DFT results

compound & space group & system & functional & strain-induced change in total energy [meV per atom] & direction-averaged in-plane stress σip (positive for tension) [GPa] \\
\hline
Ti2Pt2GeSi & No. 115 & (001) biaxial strain, ε = +1.5% & LDA & 4.872 & 3.126 \\